| Crystal | Space group | Case | Functional | Result | measured |
|---|---|---|---|---|---|
| B4 Gd1 Nd3 O12 | No. 1 | - | DFT (r2SCAN) | formation energy -3.29 eV/atom | - |
| B1 Na1 O2 | No. 176 | - | DFT (r2SCAN) | magnetic moment 0.00 μB/atom | - |
| K2 Ni1 Sb2 | No. 63 | - | r²SCAN+rVV10 | formation energy -0.42 eV/atom | - |
| Ac1 H1 O1 | No. 216 | - | r²SCAN+D4 | magnetic moment 0.00 μB/atom | - |
| Cd1 Cl2 | No. 166 | - | r²SCAN, of the electrons alone, at long wavelengths | birefringence 0.146; refractive index 1.810 | refractive index = 1.85 (at 589 nm, middle principal value) |
| Mg2 Pd1 | No. 62 | - | DFT (LDA) | formation energy -0.53 eV/atom | - |
| Th1 Yb1 | No. 123 | - | r²SCAN+rVV10 | density 10.96 g/cm³; cohesive energy 4.22 eV/atom; states at Fermi level 1.068 per eV per atom | - |
| L12 TaRh3 | - | - | DFT (PBEsol) | resistivity at 300 K of a square wire 8 nm wide 19.9 μΩ cm | - |
| Ba2 Bi3 K3 | No. 121 | - | r²SCAN+rVV10 | volume 42.6 Å³/atom | - |
| NbHSe2 | R3m | - | r²SCAN+rVV10 | calculated band gap 1.55 eV | - |
| As1 H2 Ni1 Sr1 | No. 194 | - | DFT (r2SCAN) | formation energy -0.62 eV/atom | - |
| KAlPo2 | I4/mcm | - | hybrid DFT (HSE06) | calculated band gap 1.89 eV | - |
| Cs1 I3 Sc1 | No. 194 | - | r²SCAN+rVV10 | formation energy -1.54 eV/atom | - |
| As1 Na1 Te2 Zr2 | No. 166 | - | r²SCAN+rVV10 | magnetic moment 0.00 μB/atom | - |
| ordered GaI0.5Br0.5 | No. 2 | - | an optimally tuned hybrid with spin-orbit coupling | calculated band gap 1.62 eV | - |
| CuBe3 | P63/mmc | - | DFT (PBEsol) | logarithmic mean energy of the phonons that couple 36.8 meV; London penetration depth without defects 30 nm; coherence length without defects 867 nm; spread of the superconducting gap over the Fermi surface 59 %; product of λ and the phonons' mean square energy 979 meV² | - |
| MgPt2Te6 | P-3m1 | - | rev-vdW-DF2 | magnetic moment 0.00 μB/atom | - |
| Ge1 K2 Se4 Zn1 | No. 82 | - | an optimally tuned hybrid (PBE-based, with a spin-orbit correction) | calculated excess of the least direct gap over the band gap, by the optimally tuned hybrid 0.00 eV | - |
| Cs3 Ge2 I1 Pt2 | No. 63 | - | r²SCAN+rVV10 | magnetic moment 0.00 μB/atom | - |
| Sc | Fm-3m | no spin | r²SCAN+rVV10 | formation energy 0.10 eV/atom | - |
| Br2 C1 La2 | No. 166 | - | r²SCAN with independent particles and rev-vdW-DF2's gap, where absorption reaches 1 per μm | photon energy at which absorption reaches 1 per μm 0.57 eV | - |
| Hg1 O2 Y2 | No. 139 | - | DFT (r2SCAN) | volume 18.5 Å³/atom | - |
| KCdPS4 | I-4 | - | r²SCAN+rVV10 | magnetic moment 0.00 μB/atom | - |
| N3 Sn1 Ta1 | No. 9 | - | DFT (r2SCAN) | calculated band gap 2.78 eV | - |